{"compound": "FePtNi", "space_group": "P3m1", "system": "(11-20) surface, 5.3 Å film", "method": "EAM (force field)", "surface energy [J/m2]": 2.5}
{"compound": "plumbous oxide", "system": "neutral lead-site vacancy in a sheet, 36-site supercell", "method": "DFT (r2SCAN)", "remark": "doubtful", "work function [eV]": 4.6}